Calculated properties

We ran r²SCAN on Ra₂Pd₂Tl [Immm] and found that its D_calc is 9.49 g cm⁻³, its energy of cohesion is 3.09 eV per atom and its N(E_F) is 0.662 per eV per atom.